tungsten disilicide [I4/mmm, #139], freestanding NW (wire axis ∥ [001], D = 0.77 nm), wire stoichiometry W9Si18, 27 atoms in the 1D unit cell
functional: DFT-r2SCAN
remark: magnetic here, unlike the bulk, perhaps spuriously; not relaxed again in its lowest spin state; another spin state competes
g(EF), electronic density of states per atom at the Fermi level: 0.693 states/(eV atom)

clean Si(001)-2×1, reaction C2H4(g) → C2H4* (addition to dangling bonds; one C atom bonds to each site) at neighbouring atoms of two dimers in one row (bare Si and bare Si), 2.36 nm² cell
functional: r2SCAN+rVV10
remark: not checked against measurements
adsorption energy prior to reaction, negative for binding: -0.85 eV

one K adatom on freestanding monolayer h-BN with a ring vacancy of six atoms whose 6 edge atoms each bear one H, where the adatom comes to rest
functional: r2SCAN+rVV10
atoms-in-molecules (AIM) charge on K: 0.24 e
K magnetic moment (Hirshfeld): 0.69 μB
M_tot: 1 μB
minimum K–N separation: 3.16 Å

single tin atom adsorbed on a suspended GaS monolayer
functional: r2SCAN+rVV10 with spin–orbit coupling
remark: such values missed their lab check
ε(2+/+) − Ev: 0.03 eV
Ec − ε(2+/+): 2.78 eV
Fermi-level position of the +2/+1 charge-state transition, with the vacuum level as zero: -6.47 eV
ε(+/0) − Ev: 1.56 eV
Ec − ε(+/0): 1.24 eV
Fermi-level position of the +1/0 charge-state transition, with the vacuum level as zero: -4.93 eV